DFT results

The reaction N(surface) + 1/2 O2(g) → O(surface) + 1/2 N2(g) on initially bare ZrN(100), after replacing 9.5 N per nm² by O (0.84 nm² cell) was studied in rev-vdW-DF2//r2SCAN+rVV10 (remark: not checked against measurements), where its mean reaction energy between zero coverage and this coverage equals -1.58 eV.

Within rev-vdW-DF2//r2SCAN+rVV10, the reaction 1/2 F2(g) → F(surface) on clean (2×2) adatom-reconstructed Si(111) surface, with rest atoms, after uptake of 3.9 F atoms/nm² (1.53 nm² supercell) (remark: r2SCAN+rVV10 missed its lab check on metals) is found to have a mean reaction energy between zero coverage and this coverage of -4.57 eV and a mean ΔE$_{rxn}$ from 2.6 nm⁻² up to this coverage of -4.45 eV.

Within rev-vdW-DF2//r2SCAN+rVV10, the reaction H(g) → H(surface) on H adsorbed on clean Au(100), coverage 11.9 nm⁻² (1.34 nm² supercell) (remark: r2SCAN+rVV10 missed its lab check) is found to have a mean reaction energy between zero coverage and this coverage of -2.28 eV.

The reaction OH(surface) + 1/2 Cl2(g) → Cl(surface) + 1/2 O2(g) + 1/2 H2(g) on hydroxylated, reconstructed SrO-terminated (001) surface of tetragonal SrTiO$_{3}$, with OH bridging two Sr and lattice OH, after replacing 0.8 OH per nm² by Cl (1.21 nm² supercell) was studied in HSE06//r2SCAN+rVV10 (remark: not checked against measurements), where its mean reaction energy between zero coverage and this coverage equals 0.49 eV.

Within RPBE//r2SCAN+rVV10, the reaction O(surface) + F2(g) → 2 F(surface) + 1/2 O2(g) on rearranged form of fluorinated hexagonal La2O3(0001), with F, after replacing 5.0 O per nm² by 2 F each (1.20 nm² cell) (remark: not checked against measurements) is found to have a mean reaction energy between zero coverage and this coverage of -4.86 eV.

Within HSE06//r2SCAN+rVV10, the reaction N(surface) + 3/2 Br2(g) → 3 Br(surface) + 1/2 N2(g) on initially bare β-Si3N4(10-10), after replacing 1.5 N per nm² by 3 Br each (1.32 nm² cell) (remark: not checked against measurements; a rebuilt layer, which a real surface needn't reach) is found to have a mean reaction energy between zero coverage and this coverage of -5.69 eV.

The reaction H(surface) + HF(g) → F(surface) + H2(g) on Ge(111) with one H on every top Ge atom after H→F exchange of 2.4 per nm² (1.25 nm² supercell) was studied in r2SCAN+rVV10 (remark: this method missed its lab check on metals), where its mean reaction energy between zero coverage and this coverage equals -0.40 eV and its mean ΔE$_{rxn}$ from 0.8 nm⁻² up to this coverage equals -0.39 eV.

Within HSE06//r2SCAN+rVV10, the reaction H(surface) + 1/2 Cl2(g) → Cl(surface) + 1/2 H2(g) on Cl-for-H exchanged 4H-SiC(0001) (3.1 per nm²) starting from one H on every top Si (0.98 nm² supercell) (remark: r2SCAN+rVV10 missed its lab check on metals; on the hexagonally stacked one of this polytype's two terraces) is found to have a mean reaction energy between zero coverage and this coverage of -1.70 eV.

The reaction O(g) → O(surface) on CoSi$_{2}$(111) with Si–Co–Si trilayer termination and 24.6 O atoms nm⁻² adsorbed on the initially clean surface (1.10 nm² supercell) was studied in r2SCAN+rVV10 (remark: not checked against measurements; a rebuilt layer, which a real surface needn't reach; the slab may be too thin), where its mean reaction energy between zero coverage and this coverage equals -7.02 eV.

The reaction N(surface) + 3/2 F2(g) → 3 F(surface) + 1/2 N2(g) on AlN(0001) with a 3:4 F:top-layer Al ratio, after substitution of 1.0 N nm⁻² by 3 F apiece (1.00 nm² supercell) was studied in HSE06//r2SCAN+rVV10 (remark: not checked against measurements; a rebuilt layer, which a real surface needn't reach; the polar slab has an unscreened field), where its mean reaction energy between zero coverage and this coverage equals -11.49 eV.

Within RPBE//r2SCAN+rVV10, the reaction O(g) → O(surface) on initially bare GaAs(110), after adsorbing 0.7 O per nm² (1.35 nm² cell) (remark: r2SCAN+rVV10 missed its lab check on metals; a rebuilt layer, which a real surface needn't reach) is found to have a mean reaction energy between zero coverage and this coverage of -4.59 eV.

The reaction O(surface) + 2 HF(g) → 2 F(surface) + H2O(g) on fluorinated m-ZrO$_{2}$(001) (7.5 bridging F nm⁻²) after exchange of 0.9 O nm⁻² for 2 F apiece (1.07 nm² supercell) was studied in r2SCAN+rVV10 (remark: not checked against measurements; a rebuilt layer, which a real surface needn't reach), where its mean reaction energy between zero coverage and this coverage equals -1.88 eV.

The reaction O(g) → O(surface) on oxygen-modified NiSi(010) (initially bare, 28.3 adsorbed O/nm², Pnma indexing with b as the smallest lattice constant) (1.13 nm² supercell) was studied in rev-vdW-DF2//r2SCAN+rVV10 (remark: not checked against measurements; a rebuilt layer, which a real surface needn't reach; r2SCAN+rVV10's magnetism here may be an artefact; the starting surface has a lower form), where its mean reaction energy between zero coverage and this coverage equals -6.88 eV.

Within HSE06//r2SCAN+rVV10, the reaction Cl(g) → Cl(surface) on originally adsorbate-free diamond(100) with rows of non-buckled dimers in 2×1 order, with 19.8 Cl nm⁻² added by adsorption (1.01 nm² supercell) (remark: r2SCAN+rVV10 missed its lab check on metals; a rebuilt layer, which a real surface needn't reach; r2SCAN+rVV10's magnetism here may be an artefact) is found to have a mean reaction energy between zero coverage and this coverage of -1.75 eV.

Within RPBE//r2SCAN+rVV10, the reaction HCl(g) → HCl(surface, split or whole) on amorphous HfO$_{2}$, initial OH coverage 6.7 nm⁻², adsorbed HCl amount 3.3 nm⁻² (1.20 nm² supercell) (remark: not checked against measurements; a rebuilt layer, which a real surface needn't reach; one patch of a glass that a learned potential made) is found to have a mean ΔE$_{rxn}$ from 1.7 nm⁻² up to this coverage of -0.25 eV.

Within HSE06//r2SCAN+rVV10, the reaction OH(surface) + HBr(g) → Br(surface) + H2O(g) on hydroxylated SnO$_{2}$(rutile)(110), 4.7 nm⁻² terminal / 4.7 nm⁻² bridging OH, with 4.7 nm⁻² OH → Br (1.29 nm² supercell) (remark: not checked against measurements; sensitive to the slab's thickness) is found to have a mean reaction energy between zero coverage and this coverage of -0.27 eV and a mean ΔE$_{rxn}$ from 2.3 nm⁻² up to this coverage of -0.12 eV.

Within rev-vdW-DF2//r2SCAN+rVV10, the reaction H(g) → H(surface) on H adsorbed on clean Mo(100), coverage 7.6 nm⁻² (0.79 nm² supercell) (remark: r2SCAN+rVV10 missed its lab check; r2SCAN+rVV10's magnetism here may be an artefact) is found to have a mean reaction energy between zero coverage and this coverage of -3.08 eV.

The reaction O(surface) + 2 HF(g) → 2 F(surface) + H2O(g) on fluorine-modified α-quartz SiO$_{2}$(0001), obtained from the bare siloxane-terminated surface by replacing 3.5 O/nm² with 2 F apiece (1.44 nm² supercell) was studied in r2SCAN+rVV10 (remark: not checked against measurements; a rebuilt layer, which a real surface needn't reach), where its mean ΔE$_{rxn}$ from 2.8 nm⁻² up to this coverage equals -1.66 eV.

Within rev-vdW-DF2//r2SCAN+rVV10, the reaction HF(g) → F(surface) + 1/2 H2(g) on initially bare Ag(111), after adsorbing 13.9 F per nm² (0.86 nm² cell) (remark: r2SCAN+rVV10 missed its lab check; a rebuilt layer, which a real surface needn't reach) is found to have a mean reaction energy between zero coverage and this coverage of 0.50 eV.

The reaction F(g) → F(surface) on F adsorbed on clean Pd(111), coverage 22.9 nm⁻² (0.79 nm² supercell) was studied in rev-vdW-DF2//r2SCAN+rVV10 (remark: r2SCAN+rVV10 missed its lab check; a rebuilt layer, which a real surface needn't reach; r2SCAN+rVV10's magnetism here may be an artefact), where its mean reaction energy between zero coverage and this coverage equals -3.04 eV.

The reaction 1/2 Br2(g) → Br(surface) on initially bare Al(100), after adsorbing 6.3 Br per nm² (1.27 nm² cell) was studied in rev-vdW-DF2//r2SCAN+rVV10 (remark: r2SCAN+rVV10 missed its lab check; a rebuilt layer, which a real surface needn't reach), where its mean reaction energy between zero coverage and this coverage equals -1.90 eV and its mean ΔE$_{rxn}$ from 3.1 nm⁻² up to this coverage equals -1.95 eV.

Within r2SCAN+rVV10, the reaction HBr(g) → Br(surface) + 1/2 H2(g) on Br adsorbed on clean Ru(10$\bar{1}$0), coverage 8.7 nm⁻² (0.92 nm² supercell) (remark: this method missed its lab check; r2SCAN+rVV10's magnetism here may be an artefact) is found to have a mean reaction energy between zero coverage and this coverage of -1.87 eV.

The reaction H(g) → H(surface) on H adsorbed on clean Nb(110), coverage 3.3 nm⁻² (0.92 nm² supercell) was studied in rev-vdW-DF2//r2SCAN+rVV10 (remark: r2SCAN+rVV10 missed its lab check), where its mean reaction energy between zero coverage and this coverage equals -3.37 eV.

Within rev-vdW-DF2//r2SCAN+rVV10, the reaction O(surface) + F2(g) → 2 F(surface) + 1/2 O2(g) on rearranged surface-fluorinated wz-ZnO(10$\bar{1}$0) slab bearing F, with a further 2 F substituted for each of 0.7 O atoms per nm² (1.34 nm² supercell) (remark: not checked against measurements) is found to have a mean reaction energy between zero coverage and this coverage of -3.61 eV.